DFT results

DFT (r2SCAN) predicts that a freestanding sheet of Ga6Te3Se2S (uniaxial Δa/a_0 = +3%, with a the shortest lattice vector) has an energy relative to the unstrained cell of 6.129 meV/atom and a uniaxial stress, positive in tension of 1.939 N/m.
MACE-MPA-0 (machine-learned potential) gives Li8IrO6 (space group P6_3cm, no. 185) a lowest optical phonon at the zone centre (negative if imaginary) of -53.97 cm⁻¹.
DFT (PBEsol) gives ordered Rb0.5Na0.5HO (space group Pm, no. 6) (-2% uniaxial strain parallel to [001]) a calculated smallest direct gap of 2.585 eV.
DFT (PBE) predicts that LaNdCuO4 (space group I4mm) (-0.8% uniaxial strain along [110]) has a magnetic moment of 0.4 μB per atom.
MACE-MPA-0 (machine-learned potential) predicts that α-quartz GeO2 has a bulk modulus of 41 GPa. When it is measured, the bulk modulus is 39.1 GPa (quartz structure, isothermal, neutron diffraction compression).
PET-MAD-S 1.6 (machine-learned potential) gives ordered Si0.5Ge0.5 (space group P3m1, no. 156) (+1% (10-10) biaxial strain) a volume of 22 Å³ per atom.
rVV10 gives AlB3N4 (space group C2/m, no. 12) a formation energy of -1.0 eV per atom.
DFT (PBE) gives wurtzite GaP (space group P6_3mc, no. 186) (remark: doubtful) a static dielectric constant of 12. When GaP (phase not stated) is measured, the static permittivity is 10.86 (75.7 K, low-frequency capacitance).
RPBE gives MgCd3 (space group P-6m2) a density of states within about 0.2 eV of the Fermi level of 0.368 states/eV per atom, a shear modulus (Hill average) of 10.80 GPa, a Young's modulus (Hill average) of 29.58 GPa, an elastic constant C11 of 47.69 GPa, an elastic constant C12 of 26.74 GPa and an elastic constant C13 of 33.67 GPa. Experimentally, MgCd3 (P63/mmc) has a shear modulus of 11 GPa (Voigt average from measured stiffnesses).
DFT (PBEsol) predicts that K2NiF4 (space group I4/mmm) (+3.38% shear strain between [100] and [001]) has a magnetic moment of 0.0 μB per atom.
WC predicts that Nb2CN (space group P3m1, no. 156) has a density of states within about 0.2 eV of the Fermi level of 0.703 states/eV per atom and a mean Fermi velocity of 3.301 10⁵ m/s.
PET-OMat-S (machine-learned potential) predicts that ordered Ta0.5Nb0.5C (space group R-3m, no. 166) (at a pressure of 3 GPa) has a volume of 11 Å³ per atom.